Computed values

[PET-MAD-S 1.6 (machine-learned potential)] CNb2Sb (R-3m), Ge-for-Sb substitution, 1 in 13: substitution energy E_sub = -0.17 eV
[rev-vdW-DF2] PdTe2O5 (C2/c), Nb substituting for Te, 1 in 8 (remark: doubtful: it includes the strain energy of another functional's geometry): substitution energy E_sub = -4.56 eV
[DFT-HSE06] corundum-type O3Ti2, Re-for-Ti substitution, 1 in 16 (remark: doubtful: it includes the strain energy of another functional's geometry): substitution energy E_sub = 5.78 eV
[MACE-MPA-0 (machine-learned potential)] MgYAg6 (C2/m), Ta substituting for Y, 1 in 4: substitution energy E_sub = 2.79 eV
[DFT (LDA)] Mo3S3Te5V (P1), Ta-for-Mo substitution (site 1 of 3), 1 in 6 (remark: doubtful: it includes the strain energy of another functional's geometry): substitution energy E_sub = -0.59 eV
[DFT-PBEsol] D03-ordered AlFe3, vanadium-for-Fe substitution (next to 4 Al and 4 Fe), 1 in 24 (remark: doubtful): substitution energy E_sub = 0.16 eV
[MACE-MPA-0 (machine-learned potential)] Cu9Pd2Rh (P4/mmm), Zn-for-Pd substitution, 1 in 8: substitution energy E_sub = 0.13 eV
[DFT-HSE06] Pt3Al (I4/mcm), Ta substituting for Pt (site 1 of 2), 1 in 24: substitution energy E_sub = -0.70 eV